Calculated properties

[r²SCAN+rVV10] ZrO₂ (polar orthorhombic Pca2₁) doped with Sc on 6.25% of the cation sublattice and charge-balanced by vacancies on 1.56% of O sites, (111) film, biaxial strain ε = +3%, one quasi-random cation arrangement in a Zr₃₀Sc₂O₆₃ cell (remark: the polar phase is strongly distorted): effective coordination number (ECN) of Sc = 5.8, average length of bonds to Sc = 2.134 Å, effective coordination number (ECN) of Zr = 6.4, average length of bonds to Zr = 2.147 Å, effective coordination number (ECN) of O = 3.3, average length of bonds to O = 2.149 Å
[r²SCAN+rVV10] polar orthorhombic (Pca21) Hf0.5Zr0.5O2 with Sc on 6.25% of the cation sites and compensating vacancies on 1.56% of the O sites, (001) film at +1% biaxial strain, one quasi-random Hf15Zr15Sc2O63 cell: effective coordination number (ECN) of Sc = 6.1, average length of bonds to Sc = 2.144 Å, effective coordination number (ECN) of Hf = 6.7, average length of bonds to Hf = 2.136 Å, effective coordination number (ECN) of Zr = 6.6, average length of bonds to Zr = 2.148 Å